Measurements on ZnSnO3 (phase not stated) find a band gap of 3.5 eV (1e+20 carriers per cm³). When the point defect N(O) (site 2 of 2) in zinc tin trioxide in No. 155 (1 out of 24) is calculated with DFT (PBE), the calculated largest energy gap near the Fermi level is 0.465 eV and the calculated energy separation between the highest filled and lowest empty states is 0.465 eV.

When Sr4H3F5 in No. 215 is calculated with r2SCAN meta-GGA, the cell volume per atom is 16.3 A^3/atom.

When a (010)-oriented surface of orthorhombic silver indium disulfide (4.1-Å-thick slab) is calculated with WC, the ionisation energy is 6.04 eV.

When a (010)-oriented surface of Al2AsN in No. 8 (3.6-Å-thick slab) is calculated with r2SCAN meta-GGA, the calculated E_gap is 2.72 eV.

We ran DFT (PBEsol) on the point defect V(La)^× (next to 1 N and 3 O) in La3Al3N2O6 in No. 8 (28-atom supercell) and found that its average outward displacement of the defect's nearest neighbors is 0.152 angstrom and its maximum host-atom displacement Δr_max is 0.296 angstrom.

We ran revTPSS on the point defect Ge(In) in hexagonal InGaO3 in No. 194 (doped with 25% germanium) and found that its calculated energy separation between the highest filled and lowest empty states is 0.000 eV.

We ran DFT (PBEsol) on a (001)-oriented surface of FeCo2 in No. 139 (5.3-Å-thick slab) and found that its net spin moment is 2.07 Bohr magnetons per atom.

When a (001)-oriented surface of BaSn in No. 63 (14.2-Å-thick slab) is calculated with DFT (PBE), the WF is 2.95 eV.

When a (010)-oriented surface of TiGeO4 in No. 65 (12.9-Å-thick slab) is calculated with PW91, the ionisation energy is 7.78 eV.

When iridium ditelluride in No. 12 is calculated with RPBE, the near-Fermi-level density of states (DOS, window half-width ≈ 0.2 eV) is 0.195 states/eV per atom.

When the point defect V(O)^× (site 2 of 4) in GeSi3O8 in No. 47 (36-atom supercell) is calculated with DFT (PBEsol), the calculated largest energy gap near the Fermi level is 2.759 eV and the calculated energy separation between the highest filled and lowest empty states is 2.759 eV.

We ran DFT (PBEsol) on In2AlP2Sb in No. 44 and found that its isotropic aggregate VP is 4.724 km s⁻¹, its polycrystalline shear wave velocity is 2.573 km s⁻¹ and its Debye temperature from elastic wave velocities is 286.9 K.

We ran DFT (PBE) on the (110) surface of RuCuAl2 in Cmme (6.4 Å film) (remark: doubtful: it includes the strain energy of another functional's geometry) and found that its γ_surf is 1.60 J/m².

We ran DFT (PBEsol) on Pd substituting for Au (site 3 of 3) in Cu4InAu3Sn4 in P4mm (1 in 6) and found that its near-Fermi-level density of states (DOS, window half-width ≈ 0.4 eV) is 0.355 states/eV per atom.

When the point defect H(i)^× in boron nitride in No. 42 (24-atom cell, B-rich growth conditions) is calculated with DFT-LDA (remark: doubtful: it includes the strain energy of another functional's geometry), the formation enthalpy is 2.69 eV.

When a (001)-oriented surface of SrMgO2 in No. 62 (10.8-Å-thick slab) is calculated with SevenNet-l3i5 (machine-learned potential), the γ_surf is 0.99 J/m².

When a (100)-oriented surface of LaZnSbO in No. 129 (8.4-Å-thick slab) is calculated with r2SCAN meta-GGA, the ionisation energy is 3.07 eV.

We ran r²SCAN+D3(BJ)-ATM on CdHgSTe in R3m and found that its calculated energy separation between the highest filled and lowest empty states is 0.000 eV.

When the point defect V(Ga)^× in GaAlO3 in No. 161 (40-atom supercell) is calculated with DFT (PBEsol), the total spin moment ms of the cell is 2.999 μB and the highest spin magnetic moment among all atomic sites is 0.381 μB.

We ran DFT (PBE) on the (110) surface of PdNiGeSi in Pmm2 (4.6 Å film) and found that its WF is 4.57 eV.

When a (010)-oriented surface of TaNbAsP in No. 44 (5.1-Å-thick slab) is calculated with r2SCAN meta-GGA, the WF is 4.54 eV.

When IrPtGeSi in No. 31 is calculated with optB86b-vdW (remark: doubtful: it includes the strain energy of another functional's geometry), the ΔHf is -0.55 eV per atom.

We ran DFT (PBEsol) on the point defect V(N)^× (next to 5 Nb and 1 Zr) in ZrTa2Nb3N6 in No. 8 (36-atom cell, chemical potentials of the pure elements) and found that its formation enthalpy is 2.91 eV.

When a (11-20)-oriented surface of Ge2SiC in No. 156 (3.6-Å-thick slab) is calculated with DFT (PBE), the γ_surf is 0.51 J/m².

We ran revPBE on Co2Au2In3Al3 in Pm and found that its cell volume per atom is 18.7 A^3/atom.

We ran DFT (PBEsol) on the (100) surface of ZrTi5N6 in C2/m (6.4 Å film) and found that its γ_surf is 1.71 J/m².

As measured, ZrSiO4 (phase not stated) has a band gap of 6.5 eV (approximate). We ran r2SCAN meta-GGA on zirconium(IV) silicate in No. 3 and found that its calculated E_gap is 5.30 eV.

We ran DFT (PBEsol) on a (010)-oriented surface of AgInBi in No. 44 (6.3-Å-thick slab) and found that its ⟨dNN⟩ is 2.990 angstrom, its film thickness (nucleus to nucleus) is 4.561 angstrom and its shortest interatomic contact is 2.856 angstrom.

As measured, undoped MgTe (β, wurtzite, P63mc) has a band gap of 3.49 eV (direct). We ran HSE06 hybrid DFT on the point defect Br(Te) in wurtzite magnesium telluride in No. 186 (-0.5% biaxial strain in the (0001) plane, 1/18 doping) and found that its calculated largest energy gap near the Fermi level is 2.591 eV, its calculated energy separation between the highest filled and lowest empty states is 0.000 eV, its total spin moment ms of the cell is 1 μB and its highest spin magnetic moment among all atomic sites is 0.021 μB.

When a neutral O vacancy (next to 1 Ga and 3 In) in ScInGa2O6 in P-3m1 (30-atom cell, from the pure elements) is calculated with DFT (PBEsol), the formation enthalpy is 4.38 eV.

We ran PBE+D3 on GaAl5P6 in No. 156 and found that its calculated largest energy gap near the Fermi level is 1.741 eV and its calculated energy separation between the highest filled and lowest empty states is 1.741 eV.

Experiment gives In (face-centred tetragonal, I4/mmm) a density of 7.3 g/cm³ (293 K). We ran DFT (PBEsol) on bcc indium metal and found that its a-axis lattice constant is 3.721 angstrom, its mass per unit volume is 7.401 g/cm^3, its ⟨dNN⟩ is 3.223 angstrom and its shortest interatomic contact is 3.223 angstrom.